Crystal & Space group & Method & Formation enthalpy [eV atom⁻¹] \\
\hline
intermetallic HfPd6Pt5 & Immm & r2SCAN meta-GGA & -0.36 \\